Calculated properties

compound; case; method; remark; ⁷¹Ga QCC (C_Q) [MHz]; asymmetry ηQ of the quadrupole coupling tensor
amorphous InGaZnO4 (cooled at 270 K/ps); "Ga atom (bonded to 4 O; 3.38 Å from the defect) at an O vacancy holding one H (charge +1; as H on metal; the missing O was bonded to 1 Ga and 3 Zn; nearest metals Ga at 1.8 Å, Zn at 2.1 Å, Zn at 2.3 Å, Zn at 2.8 Å and Zn at 2.9 Å)"; r2SCAN; "such values missed their lab check; a learned potential made the glass"; -14.7; 0.89